Calculated properties

Task: estimate the G0W0+BSE result for Al2SrS4 in I422, #97.
Answer: real part of the complex refractive index at 589 nm with excitonic effects 2.182

Q: What does HSE06+BSE give for AlGa2PO7 in Cm?
A: The real part of the complex refractive index at 589 nm with excitonic effects is 1.769.